We ran DFT-PBEsol on a film with its surfaces parallel to the (110) planes of nickel monoaluminide (NiAl) (about 8 Å thick, with Pt for the outermost Al) and found that its near-Fermi-level density of states (DOS, window half-width ≈ 0.2 eV) is 0.796 states/eV per atom.

When a neutral Sn vacancy in Si3Ge2Sn in P3m1 (24-atom cell) is calculated with DFT-PBEsol, the near-Fermi-level density of states (DOS, window half-width ≈ 0.4 eV) is 0.270 states/eV per atom.